{"formula": "K₃LuH₆", "sg": "P2₁/c", "xc": "HSE06 hybrid DFT", "formation energy [eV/atom]": -0.33}
{"formula": "Mn₄MoN₅", "sg": "R3m", "xc": "r2SCAN meta-GGA", "volume [Å³/atom]": 9.5}
{"formula": "Mg₂ReB₄F", "sg": "R-3m", "xc": "r2SCAN meta-GGA", "density [g/cm³]": 6.35, "cohesive energy [eV/atom]": 5.12, "states at Fermi level [per eV per atom]": 0.446}
{"formula": "LuNb₃O₆", "sg": "P6₃/mcm", "xc": "r2SCAN meta-GGA", "magnetic moment [μB/atom]": 0.00}
{"formula": "RuSi2", "sg": "Cmce", "xc": "r²SCAN+rVV10", "density [g/cm³]": 6.28, "energy above competing phases [meV/atom]": -46, "cohesive energy [eV/atom]": 6.01}
{"formula": "Zr30BeIn4Bi18N", "sg": "P31m", "case": "(10-10) surface", "xc": "DFT (PBEsol)", "surface energy [J/m2]": 1.09}
{"formula": "B2SO6", "sg": "P21/c", "xc": "HSE06 hybrid DFT", "computed least direct gap [eV]": 8.81}
{"formula": "cubic perovskite SrNbO3", "sg": "Pm-3m", "case": "(100) surface", "xc": "r2SCAN meta-GGA", "work function [eV]": 2.50}
{"formula": "Cd₄(OH)S₃Br", "sg": "P2₁/m", "xc": "HSE06+D3", "computed band gap [eV]": 2.39}
{"formula": "Zn₁₅PtTe₁₆", "sg": "I-42m", "xc": "r²SCAN+rVV10", "magnetic moment [μB/atom]": 0.00}
{"formula": "(130) HfZr₂C₃ surface", "sg": "Immm", "xc": "r2SCAN meta-GGA", "surface energy [J/m2]": 1.77}
{"formula": "Sc₄Hf₃Zr₂C₆N₂HF", "sg": "R3m", "xc": "r2SCAN meta-GGA", "volume [Å³/atom]": 12.1}
{"formula": "Ag₂MgSnSe₄", "sg": "I-42m", "xc": "HSE06 with spin-orbit coupling", "excess of the least direct gap over the band gap by HSE06 with spin-orbit coupling [eV]": 0.00, "narrowing of HSE06's band gap by spin-orbit coupling [eV]": 0.08}
{"formula": "Fe₃Co₃Si₂", "sg": "Pn-3m", "case": "dilute-limit Cu incorporation", "xc": "r2SCAN meta-GGA", "heat of solution of Cu [eV]": 0.71, "heat of solution of Cu at saturation [eV]": 0.71, "change of volume by one atom of Cu [Å³]": 2.9, "excess of the heat at saturation over that from the element [eV]": 0.00}
{"formula": "Rb3BiS3", "sg": "P213", "case": "(111) surface", "xc": "r2SCAN meta-GGA", "surface energy [J/m2]": 0.29}
{"formula": "Ta₂VO₃(AsO₄)₃", "sg": "P-1", "xc": "r²SCAN+D4", "magnetic moment [μB/atom]": 0.00}